Computed values

Calculations on a Si atom (bonded to 2 O at 1.62 to 1.68 Å, 1 C at 1.94 Å and 1 Si at 2.43 Å; 1.3 Å from the defect's centre; 0.6 Å into the amorphous SiO2 from the interface) at an O vacancy (charge 0; 0.6 Å into the amorphous SiO2 from the interface) in a stack of SiO2/4H-SiC(11-20) stack with PBEsol ΔSCF on HSE06 geometries (remark: atoms' shifts narrowly missed their lab check; one small model of the interface; the frozen core made Si's shifts 12% too large in test molecules) yield a XPS binding-energy shift of Si 2p from the same atom's defect-free value of -0.60 eV, a Si 2p ΔBE, initial-state part (with defect minus without, same atom) of -0.10 eV and a ΔEB^final(Si 2p), screening term only, vs. the same atom without the defect of -0.50 eV.
Calculations on a Si atom (bonded to 2 O at 1.59 to 1.62 Å, 1 Ge at 2.37 Å and 1 Si at 2.37 Å; bonded to the added O; 0.4 Å into the Si0.75Ge0.25 from the Si0.75Ge0.25/SiO2 interface at the channel's upper face) at a Si dangling bond (backed by one Ge, one O and one Si) with added O (charge -1; 0.3 Å into the amorphous SiO2 from the Si0.75Ge0.25/SiO2 interface at the channel's upper face) in a stack of HfO2/SiO2/Si0.75Ge0.25(001) (channel strained to Si) with r²SCAN ΔSCF on HSE06 geometries (remark: atoms' shifts narrowly missed their lab check; one small model of the interface; the alloy is an ordered stand-in; the frozen core made Si's shifts 12% too large in test molecules) yield a Si 2p XPS peak shift towards higher binding energy from the mean peak position inside defect-free Si0.75Ge0.25 of 1.21 eV.
With HSE06 ΔSCF, we obtain for a Si atom (bonded to 3 O at 1.62 to 1.63 Å and 1 Si at 2.35 Å; 2.1 Å from the defect's centre; 0.8 Å into the amorphous SiO2 from the SiO2/Hf0.5Zr0.5O2 interface nearest the channel's lower face) at an O vacancy (charge 0; 0.8 Å into the amorphous SiO2 from the SiO2/Hf0.5Zr0.5O2 interface nearest the channel's lower face) in a stack of Hf0.5Zr0.5O2/SiO2 on Si(001) (remark: atoms' shifts narrowly missed their lab check; one small model of the interface; atoms move off their sites; the frozen core made Si's shifts 12% too large in test molecules) a XPS binding-energy shift of Si 2p from the same atom's defect-free value of -1.41 eV.
With PBEsol ΔSCF on HSE06 geometries, we obtain for a Si atom (bonded to 4 Si at 2.38 to 2.48 Å; 1.4 Å from the defect's centre; 0.4 Å into the Si from the interface) at an O vacancy (charge 0; 1.0 Å into the amorphous SiO2 from the interface) in a stack of SiO2 on Si(111) (remark: atoms' shifts narrowly missed their lab check; one small model of the interface; the frozen core made Si's shifts 12% too large in test molecules) a XPS binding-energy shift of Si 2p from the same atom's defect-free value of -0.59 eV, a Si 2p ΔBE, initial-state part (with defect minus without, same atom) of -0.34 eV and a ΔEB^final(Si 2p), screening term only, vs. the same atom without the defect of -0.25 eV.
Calculations on a Si atom (bonded to 2 N at 1.81 to 1.85 Å and 2 Si at 2.25 to 2.32 Å; 1.1 Å from the defect's centre; 3.7 Å into the amorphous Si3N4 from the interface at the N face (000-1) of Al0.25Ga0.75N) at an N vacancy (charge -1; 3.7 Å into the amorphous Si3N4 from the interface at the N face (000-1) of Al0.25Ga0.75N) in a stack of Si3N4/Al0.25Ga0.75N (polar faces) with PBEsol ΔSCF on HSE06 geometries (remark: atoms' shifts narrowly missed their lab check; one small model of the interface; the frozen core made Si's shifts 12% too large in test molecules) yield a silicon 2p binding energy minus its average over the interior of the amorphous Si3N4 lacking the defect of -1.18 eV, an initial-state part of ΔEB(Si 2p) w.r.t. the mean EB of interior sites in amorphous Si3N4 with the defect absent of -0.79 eV and a final-state contribution to the Si 2p core-level shift relative to the mean line inside defect-free amorphous Si3N4 of -0.39 eV.
Calculations on a Si atom (bonded to 1 H at 1.45 Å and 3 O at 1.63 to 1.64 Å; bonded to the added H; 0.2 Å into the amorphous SiO2 from the interface) at interstitial H (charge -1; 0.4 Å into the amorphous SiO2 from the interface) in a stack of a-HfO2 on a-SiO2 with HSE06 ΔSCF (remark: atoms' shifts narrowly missed their lab check; one small model of the interface; includes a wider rearrangement of the stack; the frozen core made Si's shifts 12% too large in test molecules) yield a XPS binding-energy shift of Si 2p from the same atom's defect-free value of -0.93 eV.
With PBEsol ΔSCF on HSE06 geometries, we obtain for a Si atom (bonded to 1 H at 1.48 Å, 2 O at 1.64 to 1.65 Å and 1 Si at 2.31 Å; bonded to the added H; 0.2 Å into the Si0.75Ge0.25 from the interface) at interstitial H (charge 0; spin moment 1 μB; 0.6 Å into the amorphous SiO2 from the interface) in a stack of SiO2-capped Si0.75Ge0.25(001) pseudomorphically strained to silicon (remark: atoms' shifts narrowly missed their lab check; one small model of the interface; the alloy is an ordered stand-in; the mean of any spin-split line; includes a wider rearrangement of the stack; the frozen core made Si's shifts 12% too large in test molecules) a Si 2p XPS peak shift towards higher binding energy from the mean peak position inside defect-free Si0.75Ge0.25 of 1.72 eV.